Task: estimate the HISS result for CoPtNi2Si4 (space group I4mm).
Answer: DOS near EF (about ±0.2 eV) 0.173 states/eV per atom

Q: What does DFT (r2SCAN) give for YMn2SnSi (space group I4mm) (+2% uniaxial strain along [110])?
A: The magnetic moment is 0.0 Bohr magnetons per atom.